Simulation summary

[hybrid DFT (HSE06)] AcSiO2N [Cmc21]: volume = 14.4 Å³/atom